GaN [Cmc21]
functional: PET-OMAD-S (machine-learned potential)
Hill shear modulus: 102.5 GPa
E_VRH: 258.9 GPa
elastic stiffness coefficient c11: 333.4 GPa
elastic stiffness coefficient c12: 130.2 GPa
elastic stiffness coefficient c13: 86.38 GPa
elastic stiffness coefficient c33: 366.8 GPa
lab value: GaN (wurtzite, P63mc): shear modulus = 121 GPa (single crystal, indentation), Young's modulus = 287 GPa

hafnium titanium carbide HfTi5C3 [P31m, #157]
functional: GFN1-xTB (tight binding)
Hill shear modulus: 87.93 GPa
E_VRH: 227.0 GPa
elastic stiffness coefficient c11: 291.4 GPa
elastic stiffness coefficient c12: 108.6 GPa
elastic stiffness coefficient c13: 126.9 GPa
elastic stiffness coefficient c33: 325.8 GPa

Ti-W-Co compound Ti4WCo3 [P4/mmm, #123]
functional: PET-OMat-S (machine-learned potential)
Hill shear modulus: 55.76 GPa
E_VRH: 150.1 GPa
elastic stiffness coefficient c11: 230.6 GPa
elastic stiffness coefficient c12: 155.9 GPa
elastic stiffness coefficient c13: 116.6 GPa
elastic stiffness coefficient c33: 229.0 GPa

GaB3As2PSb [Cm, #8]
functional: PBEsol
Hill shear modulus: 81.94 GPa
E_VRH: 197.0 GPa
isotropic Poisson ratio (VRH): 0.202
empirically estimated Vickers hardness: 12.37 GPa
polycrystalline longitudinal sound velocity: 6.494 km/s
shear sound speed (polycrystalline): 3.967 km/s

Zn3CdO2S2 [C2, #5]
functional: MACE-MPA-0+D3(BJ) (machine-learned potential)
Hill shear modulus: 26.71 GPa
E_VRH: 72.99 GPa
maximum zone-centre phonon frequency ω_max of the modelled cell: 440.2 cm^-1
energy relative to the composition-weighted average of Cd2OS and Zn2OS in their I-42d forms: -2.138 meV per atom
isotropic Poisson ratio (VRH): 0.366
polycrystalline longitudinal sound velocity: 4.969 km/s

yttrium copper phosphide YCu2P2 [P-3m1, #164]
functional: PET-MAD-S 1.6 (machine-learned potential)
Hill shear modulus: 56.42 GPa
E_VRH: 142.6 GPa
elastic stiffness coefficient c11: 177.1 GPa
elastic stiffness coefficient c12: 52.69 GPa
elastic stiffness coefficient c13: 64.68 GPa
elastic stiffness coefficient c33: 189.4 GPa

Li4HgN2 [R-3m]
functional: SevenNet-0 (machine-learned potential)
Hill shear modulus: 36.16 GPa
E_VRH: 91.81 GPa
elastic stiffness coefficient c11: 105.5 GPa
elastic stiffness coefficient c12: 38.88 GPa
elastic stiffness coefficient c13: 31.27 GPa
elastic stiffness coefficient c33: 202.6 GPa

Zn-Y-Sc compound ZnY2Sc [P4/mmm, #123]
functional: PET-MAD-S 1.6 (machine-learned potential)
Hill shear modulus: 26.93 GPa
E_VRH: 68.27 GPa
elastic stiffness coefficient c11: 87.40 GPa
elastic stiffness coefficient c12: 26.22 GPa
elastic stiffness coefficient c13: 38.79 GPa
elastic stiffness coefficient c33: 60.37 GPa

chalcopyrite MgSiP2 [I-42d]
functional: PBEsol
Hill shear modulus: 32.04 GPa
E_VRH: 84.24 GPa
elastic stiffness coefficient c11: 123.8 GPa
elastic stiffness coefficient c12: 54.75 GPa
elastic stiffness coefficient c13: 65.46 GPa

Mg2Sc6FeCo3 [I4mm]
functional: PET-OMat-S (machine-learned potential)
Hill shear modulus: 38.08 GPa
E_VRH: 96.81 GPa
maximum zone-centre phonon frequency ω_max of the modelled cell: 292.8 cm^-1
energy relative to the composition-weighted average of MgSc3Co2 and MgSc3Fe2 in their P4/mmm forms: -6.505 meV per atom
isotropic Poisson ratio (VRH): 0.271
polycrystalline longitudinal sound velocity: 5.361 km/s

gallium aluminum indium antimonide GaAlIn2Sb4 [Cm, #8]
functional: SevenNet-0 (machine-learned potential)
Hill shear modulus: 13.38 GPa
E_VRH: 36.08 GPa
isotropic Poisson ratio (VRH): 0.348
empirically estimated Vickers hardness: 2.020 GPa
polycrystalline longitudinal sound velocity: 3.367 km/s
shear sound speed (polycrystalline): 1.624 km/s

Na2HgSiS4 [I-42m]
functional: MACE-MPA-0 (machine-learned potential)
Hill shear modulus: 8.45 GPa
E_VRH: 23.51 GPa
elastic stiffness coefficient c11: 46.16 GPa
elastic stiffness coefficient c12: 37.17 GPa
elastic stiffness coefficient c13: 26.56 GPa
elastic stiffness coefficient c33: 52.05 GPa

Co2Sn3Ge [Pn-3m]
functional: SevenNet-0 (machine-learned potential)
Hill shear modulus: 19.64 GPa
E_VRH: 55.37 GPa
maximum zone-centre phonon frequency ω_max of the modelled cell: 185.5 cm^-1
energy relative to the composition-weighted average of CoSn2 and CoGe2 in their Fm-3m forms: 30.73 meV per atom
isotropic Poisson ratio (VRH): 0.410
polycrystalline longitudinal sound velocity: 4.019 km/s

K2ScBiTe4 [P2/m]
functional: PBEsol
Hill shear modulus: 17.62 GPa
E_VRH: 44.23 GPa
isotropic Poisson ratio (VRH): 0.255
polycrystalline longitudinal sound velocity: 3.219 km/s
shear sound speed (polycrystalline): 1.845 km/s
θ_D from elastic constants: 188.8 K

Co-Ni-Cu compound CoNiCu [P4mm, #99]
functional: EAM (force field)
Hill shear modulus: 70.50 GPa
E_VRH: 184.1 GPa
elastic stiffness coefficient c11: 281.8 GPa
elastic stiffness coefficient c12: 66.02 GPa
elastic stiffness coefficient c13: 130.3 GPa
elastic stiffness coefficient c33: 204.0 GPa

V2PdAsS4 [P-3m1, #164]
functional: PET-MAD-S 1.6 (machine-learned potential)
Hill shear modulus: 39.52 GPa
E_VRH: 104.8 GPa
elastic stiffness coefficient c11: 164.7 GPa
elastic stiffness coefficient c12: 59.91 GPa
elastic stiffness coefficient c13: 36.24 GPa
elastic stiffness coefficient c33: 339.9 GPa